First-principles data

formula, space group, case, method, remark, result
tetragonal actinium oxychloride, P4/nmm, -, r2SCAN, -, self-trapping energy of the hole polaron 0.58 eV; hole polaron level depth (ε_pol − E_VBM) 1.57 eV
tetragonal GdCu2Si2, I4/mmm, H interstitial, r2SCAN, -, H–host binding energy for a single guest atom -0.68 eV; relaxation volume of one H interstitial 2.4 Å3; M_tot(host cell + one H atom) − M_tot(host cell) 0.00 μ_B
"4H-SiC, doped with 10^20 cm⁻³ Ga, grown at 2150 °C with anion share 1", -, -, VASP (PBEsol), "in holes, at the solubility limit", log10 of the doping limit per cubic centimeter 19.19
"boron-doped silicon (4×10¹⁸ cm⁻³) topped by 35 nm doped with phosphorus to 4×10²⁰ cm⁻³, after a drive-in of 0.001 s at 1175 °C", -, -, VASP (LDA), -, anneal-induced dopant drive-in 2.21 nm; resistance per square 148 Ω/sq; dopant profile abruptness at the junction 0.532 nm/decade; active dopant concentration at the surface 32.1 10¹⁹ cm⁻³
orthorhombic Hf2Ti5Al13, Pmmm, compare: mixture, PBEsol against the same mixture, -, PBEsol energy relative to the mixture of competing phases 14 meV per atom
orthorhombic K3ScAs2, Ibam, -, r²SCAN+rVV10, -, "calculated smallest direct band-gap energy Eg,dir 1.33 eV"
tetragonal Y2ScRu2, I4/mmm, (001)-oriented surface, r2SCAN, -, surface energy 0.66 J/m2
"SiC: 4H-SiC with 3 C removed, structure 5b2ef3", -, -, our DFT code (PBEsol), -, energy change from the start 0.99 eV